DFT results

At the r²SCAN+rVV10 level, K8I3Br4 in C2/m shows an atomic volume of 41 A^3/atom.
According to r²SCAN+U, AcCoPuO₆ in C2, monoclinic has an atomic volume of 15 A^3/atom.